When a Ga atom (neighbours O at 1.81, 1.85 and 1.89 Å; H at 1.60 Å; nearest metal Ga at 3.18 Å; 1.6 Å from the defect) at an O vacancy holding two H (charge +2; as one H on metal and a hydroxyl; the missing O was bonded to 1 In, 1 Ga and 1 Zn; nearest metals Ga at 1.8 Å, In at 2.4 Å, Zn at 2.5 Å, Zn at 3.0 Å and Ga at 3.6 Å) in amorphous InGaZnO₄ is calculated with HSE06 on r2SCAN geometries (remark: such values missed their lab check; a learned potential made the glass), the C_Q(⁷¹Ga) is 13.1 MHz and the electric-field-gradient (EFG) asymmetry η is 0.54.
We ran LAK on r2SCAN geometries on a Ga atom (bonded to 4 O; 3.52 Å from the defect) at interstitial H (charge +1; as a hydroxyl; nearest metals Ga at 2.4 Å, Ga at 2.5 Å, Ga at 2.6 Å, Ga at 2.6 Å and Ga at 2.7 Å) in amorphous Ga2O3 (remark: such values missed their lab check; a learned potential made the glass) and found that its C_Q(⁷¹Ga) is -14.3 MHz.
When a Ga atom (bonded to 4 O; 3.38 Å from the defect) at interstitial H (charge +1; as a hydroxyl; nearest metals Ga at 2.4 Å, Zn at 2.5 Å, Ga at 2.9 Å, In at 3.0 Å and In at 3.0 Å) in amorphous In-Ga-Zn oxide (In:Ga:Zn = 1:3:2) is calculated with DFT-r2SCAN (remark: such values missed their lab check; a learned potential made the glass), the C_Q(⁷¹Ga) is -12.7 MHz and the electric-field-gradient (EFG) asymmetry η is 0.80.
We ran DFT-r2SCAN on a Ga atom (bonded to 4 O; 3.37 Å from the defect) at an O vacancy (charge 0; the missing O was bonded to 2 Ga and 1 Zn; nearest metals Zn at 1.5 Å, Ga at 1.6 Å, Ga at 2.3 Å, Ga at 2.5 Å and Ga at 3.4 Å) in amorphous phase of In-Ga-Zn-O with 2:1:1 cation stoichiometry (remark: such values missed their lab check; a learned potential made the glass) and found that its C_Q(⁷¹Ga) is 11.1 MHz and its electric-field-gradient (EFG) asymmetry η is 0.25.
We ran HSE06 on r2SCAN geometries on a Ga atom (bonded to 5 O; 3.77 Å from the defect) at interstitial H (charge -1; as H on metal; nearest metals In at 1.9 Å, In at 2.0 Å, In at 2.2 Å, Zn at 2.9 Å and Ga at 3.2 Å) in amorphous phase of In-Ga-Zn-O with 2:2:1 cation stoichiometry (remark: such values missed their lab check; a learned potential made the glass; usually not the lowest form at this charge) and found that its C_Q(⁷¹Ga) is 14.3 MHz.
We ran LAK on r2SCAN geometries on a Ga atom (bonded to 4 O at 1.84 to 1.89 Å) in amorphous InGaO_x (In/Ga = 1/1) (defect-free, quenched sample 2) (remark: such values missed their lab check; a learned potential made the glass) and found that its C_Q(⁷¹Ga) is 10.6 MHz.
We ran HSE06 on r2SCAN geometries on a Ga atom (bonded to 4 O; 3.74 Å from the defect) at an O vacancy holding one H (charge -1; as H on metal; the missing O was bonded to 3 Ga; nearest metals Ga at 1.4 Å, Ga at 1.6 Å, Ga at 2.2 Å, Ga at 3.4 Å and Zn at 3.4 Å) in amorphous GaZnO_x (Ga/Zn = 2/1) (remark: such values missed their lab check; a learned potential made the glass; metals trap two of the electrons, and in HSE06 such forms are almost never as stable as charge +1) and found that its C_Q(⁷¹Ga) is 10.2 MHz.
We ran LAK on r2SCAN geometries on a Ga atom (bonded to 4 O; 2.83 Å from the defect) at an O vacancy (charge 0; the missing O was bonded to 2 In and 1 Zn; nearest metals In at 1.6 Å, In at 2.3 Å, Ga at 2.8 Å, Zn at 2.9 Å and Ga at 3.4 Å) in amorphous phase of In-Ga-Zn-O with 3:2:1 cation stoichiometry (remark: such values missed their lab check; a learned potential made the glass) and found that its C_Q(⁷¹Ga) is -17.6 MHz.